Computed values

RbTaSi3O9 (P-6c2) was studied in r²SCAN, where its calculated smallest valence-to-conduction band separation at the same k-point equals 4.84 eV and its calculated band gap with SOC equals 4.71 eV. Within r2SCAN+rVV10, EuAl2Se2S2 (Cccm) is found to have a calculated smallest valence-to-conduction band separation at the same k-point of 1.03 eV.